DFT results

| Compound | Symmetry | System | Theory | CBM effective mass [m0] |
|---|---|---|---|---|
| HfZrGe₂O₈ | Pmmm | +2% biaxial strain in the (001) plane | PBE | 0.23 |